Calculated properties

Within r2SCAN + T-matrix, interstitial molybdenum (Mo_i) in cubic BP (neutral) (remark: not checked against measurements; rough, as an atom is too loosely held to be harmonic) is found to have a f_res,min from the phonon scattering phase shifts, sharp or broad resonance of 2.3 THz.